Computed values

bare tetragonal SrTiO3(001), TiO2-ended, ordered monolayer of the amine C18H39N (R-NH2 → RNH2*, R = octadecyl), coverage 3.3 molecules nm⁻², 1 per surface cell
functional: rev-vdW-DF2
remark: this kind of calculation missed its lab check
monolayer thickness d between the uppermost atoms of the uncoated substrate and of the molecules, neglecting H: 15.2 Å

clean TiN(100) surface, ordered monolayer of the thiol C6H5F9S (R-SH → RS* + ½ H2, R = 1H,1H,2H,2H-perfluorohexyl), coverage 3.74 molecules nm⁻², 2 per surface cell
functional: rev-vdW-DF2
remark: this kind of calculation missed its lab check
monolayer thickness d between the uppermost atoms of the uncoated substrate and of the molecules, neglecting H: 9.8 Å

bare W(110), ordered monolayer of the phosphonic acid C6H2F5O3P (R-PO(OH)2 → RPO3H* + ½ H2, R = pentafluorophenyl), 3.54 molecules per nm², 2 per cell
functional: rev-vdW-DF2
remark: this kind of calculation missed its lab check
monolayer thickness d between the uppermost atoms of the uncoated substrate and of the molecules, neglecting H: 8.7 Å

bare (111)-oriented iridium surface, ordered monolayer of the phosphonic acid C18H39O3P (R-PO(OH)2 → RPO3H* + ½ H2, R = octadecyl), coverage 5.24 molecules nm⁻², 1 per surface cell
functional: rev-vdW-DF2
remark: this kind of calculation missed its lab check
monolayer thickness d between the uppermost atoms of the uncoated substrate and of the molecules, neglecting H: 26.0 Å

hydroxylated rutile SnO2(110), with 4.7 terminal OH and 4.7 bridging OH per nm², ordered monolayer of the aminosilane C14H16F17NSi (O-H* + R-SiMe2(NMe2) → O-SiMe2R* + HNMe2, R = 1H,1H,2H,2H-perfluorodecyl), 3.11 molecules per nm², 2 per cell
functional: rev-vdW-DF2
remark: this kind of calculation missed its lab check; sensitive to the slab's thickness
monolayer thickness d between the uppermost atoms of the uncoated substrate and of the molecules, neglecting H: 13.3 Å

bare β-Mo2N(001), ordered monolayer of the phosphonic acid C12H27O3P (R-PO(OH)2 → RPO3H* + ½ H2, R = dodecyl), 3.69 molecules per nm², 2 per cell
functional: rev-vdW-DF2
remark: this kind of calculation missed its lab check; r2SCAN+rVV10's magnetism here may be an artefact; protons moved, so the layer isn't quite the equation's product
monolayer thickness d between the uppermost atoms of the uncoated substrate and of the molecules, neglecting H: 13.4 Å

bare (10-10)-oriented ruthenium surface, ordered monolayer of the phosphonic acid C8H19O3P (R-PO(OH)2 → RPO3H* + ½ H2, R = octyl), coverage 4.36 molecules nm⁻², 1 per surface cell
functional: rev-vdW-DF2
remark: this kind of calculation missed its lab check
monolayer thickness d between the uppermost atoms of the uncoated substrate and of the molecules, neglecting H: 11.4 Å

bare (111)-oriented rhodium surface, ordered monolayer of the phosphonic acid C11H26NO3P (R-PO(OH)2 → RPO3H* + ½ H2, R = 11-aminoundecyl), coverage 3.22 molecules nm⁻², 1 per surface cell
functional: rev-vdW-DF2
remark: this kind of calculation missed its lab check
monolayer thickness d between the uppermost atoms of the uncoated substrate and of the molecules, neglecting H: 12.1 Å